Crystal; Symmetry; System; Functional; Remark; Result
monoclinic hafnium oxide; P21/c; V_O-F_O, on the O site with 4 Hf neighbours at a mean 2.20 Å and the O site with 3 Hf neighbours at a mean 2.08 Å, net spin 0 μB at charge -1 and 1 μB at charge -2; DD-r2SCAN; "a lower electronic state was found; such values missed their lab check"; "relaxation energy (charge -1, from the geometry of charge -2) 0.88 eV; Huang Rhys factor (charge -1, from the geometry of charge -2) 26; effective phonon energy (charge -1, along the -1/-2 configuration coordinate) 26 meV; effective phonon energy (charge -2, along the -1/-2 configuration coordinate) 26 meV"
beta-Si3N4; P63/m; Hf on Si's site, net spin 0 μB at charge 0 and 1 μB at charge -1; HISS; such values missed their lab check; "relaxation energy (charge 0, from the geometry of charge -1) 1.15 eV; Huang Rhys factor (charge 0, from the geometry of charge -1) 27; effective phonon energy (charge 0, along the 0/-1 configuration coordinate) 36 meV; relaxation energy (charge -1, from the geometry of charge 0) 0.90 eV; Huang Rhys factor (charge -1, from the geometry of charge 0) 22; effective phonon energy (charge -1, along the 0/-1 configuration coordinate) 34 meV"
diamond cubic silicon; Fd-3m; point defect H_i, net spin 0 μB at charge +1 and 1 μB at charge 0; DD-r2SCAN; "one charge is never the lowest (negative U); such values missed their lab check"; "relaxation energy (charge +1, from the geometry of charge 0) 0.05 eV; Huang Rhys factor (charge +1, from the geometry of charge 0) 1.3; effective phonon energy (charge +1, along the +1/0 configuration coordinate) 35 meV; relaxation energy (charge 0, from the geometry of charge +1) 0.05 eV; Huang Rhys factor (charge 0, from the geometry of charge +1) 1.3; effective phonon energy (charge 0, along the +1/0 configuration coordinate) 34 meV"
alpha-alumina; R-3c; point defect Sb_Al, net spin 0 μB at charge 0 and 1 μB at charge -1; HSE06; "from an extrapolated curve; such values missed their lab check"; "relaxation energy (charge -1, from the geometry of charge 0) 1.92 eV; Huang Rhys factor (charge -1, from the geometry of charge 0) 61"
4H-SiC; P63mc; interstitial Si, net spin 1 μB at charge +3 and 0 μB at charge +2; HSE06; "one charge is never the lowest (negative U); such values missed their lab check"; "relaxation energy (charge +3, from the geometry of charge +2) 0.37 eV; Huang Rhys factor (charge +3, from the geometry of charge +2) 4.6; effective phonon energy (charge +3, along the +3/+2 configuration coordinate) 71 meV; relaxation energy (charge +2, from the geometry of charge +3) 0.34 eV; Huang Rhys factor (charge +2, from the geometry of charge +3) 4.3; effective phonon energy (charge +2, along the +3/+2 configuration coordinate) 70 meV"
wurtzite gallium nitride; P63mc; V_N-Sn_Ga, net spin 0 μB at charge +2 and 1 μB at charge +1; HSE06; such values missed their lab check; "relaxation energy (charge +2, from the geometry of charge +1) 0.76 eV; Huang Rhys factor (charge +2, from the geometry of charge +1) 29; effective phonon energy (charge +2, along the +2/+1 configuration coordinate) 23 meV; effective phonon energy (charge +1, along the +2/+1 configuration coordinate) 23 meV; emission width at 0 K (hole capture at charge +1) 0.39 eV"
α-quartz silica; P3221; point defect Br_O, net spin 1 μB at charge 0 and 0 μB at charge -1; HSE06; such values missed their lab check; "relaxation energy (charge 0, from the geometry of charge -1) 2.59 eV; Huang Rhys factor (charge 0, from the geometry of charge -1) 110; effective phonon energy (charge 0, along the 0/-1 configuration coordinate) 22 meV; relaxation energy (charge -1, from the geometry of charge 0) 1.87 eV; Huang Rhys factor (charge -1, from the geometry of charge 0) 62; effective phonon energy (charge -1, along the 0/-1 configuration coordinate) 26 meV"
wurtzite aluminum nitride; P63mc; V_Al-Be_Al, net spin 1 μB at charge +1 and 0 μB at charge 0, in a metastable form at charge +1; HISS; "the same atoms are lower as another defect; may be a broken-symmetry spin state; the spin is unsure; such values missed their lab check"; "relaxation energy (charge +1, from the geometry of charge 0) 1.33 eV; Huang Rhys factor (charge +1, from the geometry of charge 0) 25; effective phonon energy (charge +1, along the +1/0 configuration coordinate) 49 meV; relaxation energy (charge 0, from the geometry of charge +1) 1.25 eV; Huang Rhys factor (charge 0, from the geometry of charge +1) 18; effective phonon energy (charge 0, along the +1/0 configuration coordinate) 64 meV"